* AlMgRh2 [P4/mmm]: r2SCAN meta-GGA K0 172 GPa